{"compound": "Cu3NbTe2S2", "space_group": "Cmm2, no. 35", "method": "r²SCAN", "volume [Å³ per atom]": 23.5}
{"compound": "InAsO3", "space_group": "R3m, no. 160", "method": "HSE06", "electronic permittivity": 3.38, "refractive index": 1.84, "birefringence": 0.048, "reflectance below the gap": 0.087, "electronic polarisability [Å³ per formula unit]": 8.23}
{"compound": "RbSH (rubidium bisulfide)", "space_group": "P21/m, no. 11", "method": "r2SCAN and r2SCAN+rVV10", "highest polar longitudinal frequency [cm-1]": 2644}
{"compound": "Ca2Cu2O5", "space_group": "Pna21, no. 33", "method": "r²SCAN", "energy above hull [meV/atom]": 14, "cohesive energy [eV/atom]": 4.78, "density [g/cm³]": 4.12}
{"compound": "Li2TaO3", "space_group": "C2/m", "method": "r2SCAN with spin–orbit coupling", "remark": "The undoped crystal's own electrons and holes change the coefficient by 10 μV/K or more up to 10¹⁸ per cm³ at 600 K and up to 10¹⁹ at 900 K, and the second set's often at heavier doping and lower temperature too. Those values hang on the gap, and on giving electrons and holes the same relaxation time. r2SCAN usually makes a gap too narrow. HSE06 gives these bands a gap of 1.46 eV", "undoped carriers of each sign (600 K) [per cm³]": 5.2e+17, "undoped carriers of each sign (900 K) [per cm³]": 9.2e+18}
{"compound": "MgV4O9", "space_group": "P4/n, no. 85", "system": "T/K = 300", "method": "r2SCAN+U", "lattice thermal conductivity [W/(m K)]": 1.8, "isotopically pure lattice thermal conductivity [W/(m K)]": 1.8, "lattice thermal conductivity in 100 nm grains [W/(m K)]": 1.8, "lattice thermal diffusivity [mm²/s]": 0.69, "isochoric heat capacity [MJ/(m³ K)]": 2.63, "heat capacity weighted anharmonic linewidth percent of frequency": 6.4}
{"compound": "BaRuIrO6", "space_group": "P312", "system": "at 300 K", "method": "r²SCAN", "median speed (heat carriers along the best direction) [km/s]": 1.9, "median lifetime (heat carriers along the best direction) [ps]": 8.0}
{"compound": "Sr2MnTiO6", "space_group": "Fm-3m, no. 225", "method": "r2SCAN+U", "mean phonon frequency (Sr) [cm-1]": 137, "mean phonon frequency (Mn) [cm-1]": 340, "mean phonon frequency (Ti) [cm-1]": 308, "mean phonon frequency (O) [cm-1]": 407}